zinc blende GaAs in F-43m, No. 216, H(i)–H(i) pair, charge 0, Cs but nearly D2d symmetry by r2SCAN => bond length r(H–H) in the defect center (64-site supercell, one k point) 0.749 Å, total spin moment m_spin 0 μ_B
a free-standing (011) film of 8 cation layers cut from polar orthorhombic (Pca21) HfO2, polar axis c, with 2 H2O taken up on each face per 37 Å² cell by r²SCAN+rVV10 (remark: not checked against measurements) => effective coordination number (ECoN) of cation layer 7 from the positive polar face 6.5, effective coordination number (ECoN) of cation layer 8 from the positive polar face 6.4
gas-phase dissociation As(OEt)3⁺ → As(OEt)2⁺ + OEt by ωB97M-V//ωB97X-D3(BJ) (remark: not checked against measurements; a structure keeps a stray imaginary mode) => fragmentation energy at 0 K 1.26 eV
CF3 on unpassivated, bare Ir(111), coverage 0.98 per nm², intact by rev-vdW-DF2 => length of the shortest adsorbate-to-surface C-Ir bond 2.08 Å
bare α-Al2O3(0001), Si atom (in C4H12NSi; bonded to 2 H and N, and to O of the surface) of reacted SiH3(NEt2) (split into C4H12NSi (on Al and O) and H (on Al)), coverage 0.73 per nm² by r²SCAN on r²SCAN+rVV10 geometries (remark: other products may be lower) => ground-state q_Bader(Si) 2.85 e, Bader charge on Si in the core-hole state, including the charge of the hole 2.33 e, number of electrons gained by the adsorbate on core-hole formation from Bader analysis, which overestimates the charge transfer 0.36
CuAl2 in I4/mcm, Cr on Al's site by RPBE (remark: not checked against measurements) => defect formation energy relative to the lowest-energy Cr site at the Cu-rich limit where a native defect becomes spontaneous 0.00 eV, defect formation energy relative to the lowest-energy Cr site at the Al-rich limit where a native defect becomes spontaneous 0.54 eV, ΔEf relative to the most stable Cr site (midpoint chemical potentials) 0.00 eV
Zr4Al3 in P6/mmm, interstitial Zr, having pushed one Al off its site by r2SCAN => relaxation volume V_rel calculated with a supercell of 189 lattice sites 31.7 Å^3, d_min(defect–Al) 2.78 Å
beta-Si3N4, H(i)–C(Si) pair, charge -1, Cs symmetry, atom: the defect's H, with 1 C as neighbours by r2SCAN (remark: the defect has a further local mode, which wasn't calculated) => Einstein frequency along the stiffest axis (all other atoms fixed) 2912 cm-1, second-highest vibrational wavenumber from the single-atom partial Hessian (all other atoms frozen) 1391 cm-1, Einstein-oscillator wavenumber ν̃_E for one atom vibrating along its axis of smallest force constant in an otherwise rigid lattice 1351 cm-1